| compound | space group | method | reflectance at a wavelength of 450 nm [%] | reflectance at a wavelength of 550 nm [%] | reflectance at a wavelength of 633 nm [%] | reflectance at a wavelength of 650 nm [%] |
|---|---|---|---|---|---|---|
| orthorhombic CoAs (cobalt arsenide) | Pnma, #62 | r2SCAN | 40 | 46 | 49 | 50 |
| tetragonal Sc$_2$CuGa$_2$ | P4/mbm, #127 | r2SCAN | 51 | 49 | 53 | 55 |
| tetragonal Nb$_5$Ir$_4$Zn | P4/mmm, #123 | r2SCAN | 58 | 57 | 52 | 51 |
| monoclinic NiRh$_5$In$_6$ | P2/m, #10 | r2SCAN | 42 | 48 | 51 | 51 |
| Y2FeCo3 | P63/mmc | r2SCAN | 54 | 54 | 59 | 59 |
| hexagonal CaRh$_3$Zn$_2$ | P6/mmm, #191 | r2SCAN | 60 | 68 | 70 | 70 |
| cubic BaNiSi | P2$_1$3, #198 | r2SCAN | 50 | 56 | 53 | 52 |
| tetragonal TaNb$_{14}$Au | P4/mmm, #123 | r2SCAN | 55 | 66 | 68 | 68 |
| orthorhombic Ba$_6$Au$_5$ | Immm, #71 | r2SCAN | 26 | 37 | 45 | 48 |
| rhombohedral Sc$_8$CP$_3$Se$_4$ | R-3m, #166 | r2SCAN | 34 | 33 | 31 | 31 |
| tetragonal ScPt$_2$Zn | I4/mmm, #139 | r2SCAN | 49 | 49 | 58 | 60 |
| tetragonal ScCu$_5$Ga$_2$ | P4/mmm, #123 | r2SCAN | 47 | 50 | 57 | 60 |
| tetragonal Pd$_9$InGa$_2$ | P4/mmm, #123 | r2SCAN | 60 | 67 | 66 | 65 |
| tetragonal La$_2$RhIr$_3$Ga$_4$ | P-4m2, #115 | r2SCAN | 54 | 55 | 52 | 53 |
| NiPtAl2 | P4/mmm | r2SCAN | 45 | 43 | 41 | 44 |
| tetragonal Sr$_2$CuMnO$_3$S | P4/nmm, #129 | r2SCAN | 18 | 17 | 16 | 15 |
| Y2Ni4CuAs3 | P-4m2 | r2SCAN | 43 | 43 | 47 | 50 |
| orthorhombic Zr$_3$Mo | Imm2, #44 | r2SCAN | 54 | 52 | 53 | 54 |
| rhombohedral La$_2$Ga$_2$Se | R-3m, #166 | r2SCAN+rVV10 | 40 | 46 | 46 | 46 |
| hexagonal CaAlGe | P-6m2, #187 | r2SCAN | 44 | 41 | 32 | 31 |
| orthorhombic La$_2$Pt$_2$In | Cmmm, #65 | r2SCAN | 42 | 45 | 49 | 50 |
| cubic ScRuRhIn | F-43m, #216 | r2SCAN | 43 | 44 | 49 | 51 |
| monoclinic Hf$_2$Nb$_3$P$_2$ | C2/m, #12 | r2SCAN | 51 | 51 | 54 | 53 |
| orthorhombic Sc$_2$TiPd$_5$ | Pbam, #55 | r2SCAN | 46 | 48 | 49 | 48 |
| orthorhombic Ni$_5$CuGa$_6$ | Cmmm, #65 | r2SCAN | 45 | 50 | 45 | 43 |
| TbNi2Si2 | I4/mmm | r2SCAN | 38 | 37 | 48 | 50 |
| tetragonal LaCuAs$_2$ | P4/nmm, #129 | r2SCAN | 44 | 39 | 38 | 38 |
| HfGeSi | Cmcm | r2SCAN | 53 | 52 | 53 | 53 |
| hexagonal BaPdAl$_9$ | P6$_3$/mmc, #194 | r2SCAN | 71 | 68 | 68 | 69 |
| Ti4V2Al3C3 | C2/c | r2SCAN | 46 | 46 | 46 | 46 |
| TiNbFeCo | F-43m | r2SCAN | 52 | 54 | 54 | 53 |
| orthorhombic MgGaSnS$_4$ | Imma, #74 | r2SCAN | 25 | 21 | 19 | 18 |